Q: What does r²SCAN give for wurtzite Al₀.₈₃Sc₀.₁₇N doped with 16.7% Ga on the cation sites (zero stress, single Al₃₂Sc₈Ga₈N₄₈ SQS, lowest-energy unconstrained switching path found, 48 f.u. reversed) (remark: not checked against measurements)?
A: The ΔE_sw (switching barrier) is 76.8 meV per formula unit.

Task: estimate the PBEsol result for Rh₆₅B₃₅ (amorphous) (from a melt-quench simulation) (remark: not fully relaxed; a learned potential made the glass).
Answer: d_min(B–B) 1.81 Å, minimum B–Rh nearest-neighbour separation 1.99 Å and d_min(Rh–Rh) 2.47 Å

Q: What does ωB97X-D3(BJ) give for gaseous Ti(CF3)Cl3⁻ (doublet, anion of: trichloro(trifluoromethyl)titanium)?
A: The widest angle at titanium between two Ti–Cl bonds is 117 degrees.

Q: What does PBEsol ΔSCF on HSE06 geometries give for a Hf atom (bonded to 6 O at 2.06 to 2.29 Å; 0.0 Å from the defect's centre; 2.0 Å into the amorphous HfO2 from the interface) at a regular Hf atom (as a self-trapping site) (charge -1; spin moment 1 μB; 2.0 Å into the amorphous HfO2 from the interface) in a stack of amorphous HfO2 on amorphous SiO2 (remark: atoms' shifts narrowly missed their lab check; one small model of the interface; the mean of any spin-split line; includes a wider rearrangement of the stack; the frozen core made Hf's shifts 21% too large in test molecules)?
A: The Hf 4f chemical shift relative to the same atom in the absence of the defect is -0.90 eV.

Q: What does r²SCAN give for an O atom (bonded to 4 In; to 3 In without the defect; 2.50 Å from the defect) at interstitial H (charge -1; as H on metal; nearest metals In at 1.8 Å, In at 2.0 Å, In at 2.8 Å, In at 3.2 Å and In at 3.3 Å) in amorphous In2O3 (remark: not checked against measurements; a learned potential made the glass; usually not the lowest form at this charge; without the cell's charged background, about 0.2 eV higher per unit of positive charge; with the core hole its sign may differ)?
A: The initial-state ΔBE(O 1s) vs. the O mean in the defect-free film is 0.00 eV and the O 1s binding energy shift in the initial-state approximation, relative to the same atom without the defect is 0.06 eV.

Q: What does ωB97M-V/C-PCM//B3LYP-D4 give for the aqueous cleavage of the Ge-O bond of GeF3-OGe(OH)3 (a cluster model of GeO2) by F⁻ (3 further explicit waters, etchant at 1 mol/L, associative path) (remark: this method missed its lab check; no saddle was found, so a constrained structure stands in for it; in ωB97M-V/SMD it lies below a neighboring minimum, so is no barrier from that side)?
A: The Gibbs free energy of the first transition state (Ge-F bond formation) relative to the separated reactants at 25 °C is 4.4 kJ/mol.

Q: What does ωB97M-V//ωB97X-D3(BJ) give for gaseous BrO2⁺ (cation of: bromine dioxide) (remark: spin-contaminated)?
A: The ground-state 2S + 1 value is 1.

Q: What does r²SCAN give for a Ga atom (bonded to 5 O; 3.46 Å from the defect) at interstitial H (charge -1; as H on metal; nearest metals Ga at 1.6 Å, Ga at 2.8 Å, Ga at 2.9 Å, Ga at 3.0 Å and Ga at 3.2 Å) in amorphous Ga₂O₃ (a-Ga₂O₃) (remark: such values missed their lab check; a learned potential made the glass; usually not the lowest form at this charge)?
A: The ⁷¹Ga quadrupole coupling C_Q (eQV_zz/h) is 12.8 MHz and the quadrupolar asymmetry is 0.65.